Crystal; Case; Theory; Remark; Static dielectric constant in the c-plane, strain-clamped; Static dielectric constant parallel to c at constant strain, ε∥^S
Sr-Ge co-doped wurtzite GaN with 8.33% Sr and 8.33% Ge on the cation sites; zero external stress, random alloy modelled by one Ga40Sr4Ge4N48 SQS; r2SCAN+rVV10; not checked against measurements; 10.44; 11.87
Y-doped wurtzite GaN with Y on 16.7% of cation sites; zero external stress, random alloy modelled by one Ga40Y8N48 SQS; r2SCAN+rVV10; not checked against measurements; 10.64; 12.55
wurtzite AlN with Mg on 16.7% of the cation sites and Si on 16.7% of the cation sites; (0001) film at -2% biaxial strain, one quasi-random Al32Mg8Si8N48 cell; DFT (LDA); not checked against measurements; 8.10; 9.44
wz-Ga0.75Sc0.25N with O impurities on 6.25% of anion lattice sites, compensated by vacancies on 2.08% of cation lattice sites; zero external stress, random alloy modelled by one Ga35Sc12N45O3 SQS; DFT-r2SCAN; not checked against measurements; 10.20; 12.81
Hf-doped wurtzite GaN with Hf on 12.5% of cation sites and charge-compensating vacancies on 4.17% of cation sites; zero external stress, random alloy modelled by one Ga40Hf6N48 SQS; DFT (LDA); not checked against measurements; 10.32; 15.06
wurtzite AlN with La on 33.3% of the cation sites; (0001) film at -1% biaxial strain, one quasi-random Al32La16N48 cell; DFT-PBEsol; not checked against measurements; 16.82; 18.52
wurtzite GaN with B on 16.7% of the cation sites; (0001) film at +2% biaxial strain, one quasi-random Ga40B8N48 cell; r2SCAN+rVV10; not checked against measurements; 10.75; 11.06
wurtzite ZnO with Cd on 41.7% of the cation sites; stress-free, one quasi-random Zn28Cd20O48 cell; DFT-r2SCAN; "not checked against measurements; the gap is narrow, which makes responses unsure"; 10.45; 11.26
Li-B co-doped wurtzite ZnO with 25% Li and 25% B on the cation sites; zero external stress, random alloy modelled by one Zn24Li12B12O48 SQS; DFT-HSE06; not checked against measurements; 8.15; 10.07
Si-doped wurtzite Al0.75Sc0.25N with Si on 12.5% of cation sites and charge-compensating vacancies on 4.17% of cation sites; zero external stress, random alloy modelled by one Al28Sc12Si6N48 SQS; r2SCAN+rVV10; -; 9.49; 13.60
Be-Sn co-doped wurtzite GaN with 8.33% Be and 8.33% Sn on the cation sites; zero external stress, random alloy modelled by one Ga40Be4Sn4N48 SQS; r2SCAN+rVV10; not checked against measurements; 10.13; 11.36
wz-AlN with O impurities on 6.25% of anion lattice sites, compensated by vacancies on 2.08% of cation lattice sites; Al47N45O3 cell, film with (0001) orientation at +2% equibiaxial strain; DFT (LDA); not checked against measurements; 8.16; 10.35
wurtzite Al0.75Sc0.25N with Ga on 16.7% of the cation sites; (0001) film at -3% biaxial strain, one quasi-random Al28Sc12Ga8N48 cell; DFT (LDA); not checked against measurements; 9.41; 11.07
Li-Si co-doped wurtzite AlN with 8.33% Li and 16.7% Si on the cation sites; zero external stress, random alloy modelled by one Al36Si8Li4N48 SQS; DFT-PBEsol; -; 8.67; 9.81
Zn-Ti co-doped wurtzite AlN with 16.7% Zn and 16.7% Ti on the cation sites; (0001) film, 0% epitaxial strain, one Al32Zn8Ti8N48 SQS supercell; DFT (LDA); not checked against measurements; 10.34; 12.98
Ca-Zr co-doped wurtzite AlN with 12.5% Ca and 12.5% Zr on the cation sites; zero external stress, random alloy modelled by one Al36Ca6Zr6N48 SQS; DFT-HSE06; -; 9.50; 12.22
Hf-doped wurtzite GaN with Hf on 6.25% of cation sites and charge-compensating vacancies on 2.08% of cation sites; zero external stress, random alloy modelled by one Ga44Hf3N48 SQS; DFT-r2SCAN; not checked against measurements; 10.01; 11.38
B-La co-doped wurtzite AlN with 4.17% B and 4.17% La on the cation sites; zero external stress, random alloy modelled by one Al44B2La2N48 SQS; DFT-PBEsol; -; 9.54; 11.24
Sr-doped wurtzite ZnO with Sr on 8.33% of cation sites; zero external stress, random alloy modelled by one Zn44Sr4O48 SQS; DFT (LDA); not checked against measurements; 9.33; 10.24
Si-doped wurtzite AlN with Si on 12.5% of cation sites and charge-compensating vacancies on 4.17% of cation sites; zero external stress, random alloy modelled by one Al40Si6N48 SQS; DFT-PBEsol; -; 8.48; 10.18
wurtzite Al0.67Sc0.33N with Ti on 8.33% of the cation sites and C on 8.33% of the anion sites; zero external stress, random alloy modelled by one Al28Sc16Ti4C4N44 SQS; DFT (LDA); -; 11.01; 16.95
Gd-doped wurtzite AlN with Gd on 8.33% of cation sites; (0001) film, 0% epitaxial strain, one Al44Gd4N48 SQS supercell; r2SCAN+rVV10; not checked against measurements; 8.57; 10.30
wurtzite Al0.67Sc0.33N with Zn on 4.17% of the cation sites and Hf on 4.17% of the cation sites; stress-free, one quasi-random Al28Sc16Hf2Zn2N48 cell; DFT-PBEsol; -; 10.31; 15.10
Ca-Ti co-doped wurtzite Al0.67Sc0.33N with 2.08% Ca and 2.08% Ti on the cation sites; zero external stress, random alloy modelled by one Al30Sc16TiCaN48 SQS; DFT (LDA); -; 10.08; 14.41